1. amorphous indium-zinc oxide (5:1 In:Zn), O atom (bonded to 4 In; 2.92 Å from the defect) at an O vacancy (charge 0; the missing O was bonded to 3 In and 1 Zn; nearest metals In at 2.1 Å, Zn at 2.1 Å, In at 2.1 Å, In at 2.4 Å and In at 3.8 Å): HSE06 on r2SCAN geometries (remark: such values missed their lab check; a learned potential made the glass; it may ionize in a larger cell) quadrupole coupling C_Q of ¹⁷O -2.34 MHz
2. non-crystalline In–Ga–Zn oxide with [In]:[Ga]:[Zn] = 3:1:1, O atom (bonded to 2 In, 1 Ga and 1 Zn; 2.87 Å from the defect) at an O vacancy (charge 0; the missing O was bonded to 1 In and 2 Ga; nearest metals In at 1.5 Å, Ga at 1.6 Å, Ga at 2.4 Å, Zn at 2.7 Å and In at 3.4 Å): HSE06 on r2SCAN geometries (remark: such values missed their lab check; a learned potential made the glass) quadrupole coupling C_Q of ¹⁷O 3.40 MHz
3. amorphous indium-gallium oxide (1:5 In:Ga), O atom (bonded to 3 Ga at 1.80 to 2.04 Å), defect-free, quenched sample 7: r²SCAN (remark: such values missed their lab check; a learned potential made the glass) quadrupole coupling C_Q of ¹⁷O 5.65 MHz, field-gradient asymmetry η 0.59
4. amorphous In-Zn oxide (In:Zn = 2:1), O atom (bonded to 2 In and 1 Zn at 1.93 to 2.12 Å) (the lower in coupling of 2 such), defect-free, quenched sample 8: r²SCAN (remark: such values missed their lab check; a learned potential made the glass) quadrupole coupling C_Q of ¹⁷O 3.95 MHz, field-gradient asymmetry η 0.55
5. amorphous Ga2O3, O atom (neighbours Ga at 1.82 Å (which has 4 O), Ga at 1.84 Å (5 O), Ga at 2.34 Å (4 O); 2.8 Å from the defect) at an O vacancy (charge 0; the missing O was bonded to 3 Ga; nearest metals Ga at 1.7 Å, Ga at 1.7 Å, Ga at 2.1 Å, Ga at 3.1 Å and Ga at 3.2 Å): LAK on r2SCAN geometries (remark: such values missed their lab check; a learned potential made the glass; the sign means little, as η is near 1) quadrupole coupling C_Q of ¹⁷O 4.34 MHz, field-gradient asymmetry η 0.91
6. amorphous indium-gallium oxide (2:1 In:Ga), O atom (bonded to 1 In and 2 Ga; 3.28 Å from the defect) at interstitial H (charge -1; as H on metal; nearest metals In at 1.9 Å, In at 2.3 Å, Ga at 3.0 Å, Ga at 3.1 Å and In at 3.2 Å): r²SCAN (remark: such values missed their lab check; a learned potential made the glass; usually not the lowest form at this charge) quadrupole coupling C_Q of ¹⁷O 5.93 MHz, field-gradient asymmetry η 0.65
7. amorphous indium-gallium oxide (1:2 In:Ga), O atom (bonded to 3 Ga; 3.49 Å from the defect) at an O vacancy holding one H (charge +1; as H on metal; the missing O was bonded to 2 In and 2 Ga; nearest metals Ga at 1.9 Å, In at 2.1 Å, In at 2.3 Å, Ga at 2.5 Å and Ga at 3.7 Å): LAK on r2SCAN geometries (remark: such values missed their lab check; a learned potential made the glass; the structure isn't a minimum in HSE06) quadrupole coupling C_Q of ¹⁷O 5.74 MHz
8. amorphous gallium-zinc oxide (2:1 Ga:Zn), O atom (bonded to 2 Ga and 1 Zn; to 3 Ga without the defect; 1.75 Å from the defect) at an O vacancy (charge +2; the missing O was bonded to 2 Ga and 1 Zn; nearest metals Zn at 1.9 Å, Ga at 2.5 Å, Ga at 2.8 Å, Ga at 2.8 Å and Ga at 3.2 Å): HSE06 on r2SCAN geometries (remark: such values missed their lab check; a learned potential made the glass) quadrupole coupling C_Q of ¹⁷O 5.88 MHz
9. amorphous In-Ga-Zn oxide (In:Ga:Zn = 2:3:1), O atom (bonded to 1 In and 2 Ga; to 1 In and 3 Ga without the defect; 2.76 Å from the defect) at interstitial H (charge +1; as a hydroxyl; nearest metals Ga at 2.3 Å, Ga at 2.5 Å, Ga at 2.5 Å, Ga at 2.9 Å and Zn at 3.0 Å): r²SCAN (remark: such values missed their lab check; a learned potential made the glass; includes a lasting rearrangement of the glass) quadrupole coupling C_Q of ¹⁷O 5.98 MHz, field-gradient asymmetry η 0.19
10. non-crystalline In–Ga–Zn oxide with [In]:[Ga]:[Zn] = 10:1:1, O atom (bonded to 1 In and 3 Zn; 3.29 Å from the defect) at an O vacancy holding one H (charge -1; as H on metal; the missing O was bonded to 3 In and 1 Zn; nearest metals In at 2.1 Å, In at 2.1 Å, Zn at 2.2 Å, In at 2.6 Å and Zn at 3.7 Å): r²SCAN (remark: such values missed their lab check; a learned potential made the glass; it may ionize in a larger cell; metals trap two of the electrons, and in HSE06 such forms are almost never as stable as charge +1; the sign means little, as η is near 1) quadrupole coupling C_Q of ¹⁷O -1.80 MHz, field-gradient asymmetry η 0.94
11. amorphous Ga-Zn oxide (Ga:Zn = 5:1), O atom (bonded to 3 Ga; 3.94 Å from the defect) at interstitial H (charge -1; as a hydroxyl; nearest metals Zn at 2.5 Å, Ga at 2.5 Å, Zn at 2.6 Å, Ga at 2.8 Å and Ga at 3.0 Å): r²SCAN (remark: such values missed their lab check; a learned potential made the glass; metals trap two of the electrons) quadrupole coupling C_Q of ¹⁷O 6.32 MHz, field-gradient asymmetry η 0.33
12. amorphous indium-zinc oxide (1:3 In:Zn), O atom (bonded to 3 In; 3.78 Å from the defect) at an O vacancy (charge +2; the missing O was bonded to 3 In and 1 Zn; nearest metals In at 2.0 Å, Zn at 2.3 Å, In at 2.4 Å, In at 2.7 Å and In at 3.5 Å): r²SCAN (remark: such values missed their lab check; a learned potential made the glass; includes a lasting rearrangement of the glass; the sign means little, as η is near 1) quadrupole coupling C_Q of ¹⁷O 3.30 MHz, field-gradient asymmetry η 0.91